DFT results

We ran PBEsol on B19 VPt (+1.5% uniaxial strain along [001]) and found that its density of states within about 0.2 eV of the Fermi level is 0.982 states/eV per atom, its mean Fermi velocity is 3.157 10⁵ m/s, its energy relative to the unstrained cell is 3.330 meV/atom and its uniaxial stress, positive in tension is 5.149 GPa.

When YRu2GeSi (I4mm) is calculated with PET-OMat-S (machine-learned potential) (remark: without LO-TO splitting), the highest zone-center phonon is 389 cm⁻¹.

When CsRb3Sb2F10 (Amm2, No. 38) is calculated with r2SCAN, the volume is 19.6 Å³ per atom.

When 1T-platinum ditelluride (+1.5% shear strain between [1-100] and [11-20]) is calculated with LDA (VWN), the density of states within about 0.2 eV of the Fermi level is 0.422 states/eV per atom and the mean Fermi velocity is 5.144 10⁵ m/s.

We ran r2SCAN on NbRh2Al (Fm-3m) and found that its density is 9.068 g/cm³, its mean distance to the nearest neighbour is 2.686 Å, its lattice constant a is 6.202 Å and its mean distance from the Rh site to its 8 nearest neighbours is 2.686 Å.

We ran PBEsol on zinc tin diphosphide (P-4m2, No. 115) (+2% biaxial strain in the (001) plane) and found that its volume is 22.7 Å³ per atom.

We ran PBEsol on NiTi intermetallic (P21/m, No. 11) (+1% uniaxial strain along [100]) and found that its theoretical band gap is 0.00 eV. Measurements on unstrained NiTi (martensite, P21/m) find a band gap of 0 eV (metallic, no gap).

When CdGaSbTe (R3m, No. 160) is calculated with r2SCAN, the volume is 31.9 Å³ per atom.

When rubidium sodium iodide (Rb3NaI4) (Cmmm, No. 65) is calculated with PBEsol, the formation energy is -1.57 eV per atom.

We ran HISS on Zr3Ni2Ga (P4/mmm) and found that its density of states within about 0.2 eV of the Fermi level is 0.676 states/eV per atom.

We ran HSE06 on In4AlP4Sb (Imm2) (+1.5% uniaxial strain along [010]) and found that its theoretical smallest direct gap is 0.991 eV, its energy relative to the unstrained cell is 1.683 meV/atom and its uniaxial stress, positive in tension is 1.367 GPa.

We ran HSE06 on spinel MgTi2O4 (+3% biaxial strain in the (110) plane) and found that its theoretical band gap is 0.00 eV.

When La2AsTe (R-3m, No. 166) (-0.5% biaxial strain in the (11-20) plane) is calculated with LDA, the density of states within about 0.2 eV of the Fermi level is 0.384 states/eV per atom, the mean Fermi velocity is 6.346 10⁵ m/s, the energy relative to the unstrained cell is 0.606 meV/atom and the mean in-plane stress, positive in tension is -0.655 GPa.

We ran PBEsol on gold phosphide (AuP2) (P21/c, No. 14) and found that its volume is 18.5 Å³ per atom.

When scheelite-type lutetium vanadate (I41/a, No. 88) (+4.5% shear strain between [100] and [001]) is calculated with DD-RSH-CAM+SOC, the theoretical smallest direct gap is 5.518 eV. Experiment gives unstrained LuVO4 (I41/amd) a band gap of 3.8 eV (single crystal).

When MgPb3S4 (C2/m) is calculated with HSE06, the volume is 24.5 Å³ per atom.